DFT results

[GGA-PBEsol] CrRh₄CuGa₂ (space group P4/mmm), at 5 GPa: density of states within about 0.4 eV of the Fermi energy = 0.649 states/eV per atom, largest normal-mode wavenumber at the simulation cell's Brillouin-zone center = 282.5 1/cm, max. atomic spin moment m_s = 2.291 μ_B
[r²SCAN] LiInTe₂ (space group R-3m): density ρ = 5.697 g/cm^3, average nearest-neighbor distance = 3.004 angstrom, cell parameter a = 4.236 angstrom, ⟨d_NN⟩ (In site, 6-fold coordination) = 2.990 angstrom [experimental value: LiInTe2 (tetragonal, I-42d): density = 4.87 g/cm³]
[r²SCAN] AgSnGaF₆ (space group P3), +3% biaxial strain in the (0001) plane, other dimensions held (remark: without LO-TO splitting): maximum zone-center phonon frequency (no LO-TO splitting) = 516 1/cm
[SCAN+rVV10] Ta₂Se (space group P4/nmm), +3% biaxial strain in the (001) plane, other dimensions held: density of states within about 0.2 eV of the Fermi energy = 0.518 states/eV per atom, elastic strain energy = 36.25 meV/atom, average of the two in-plane principal stresses (tension taken as positive) = 10.06 GPa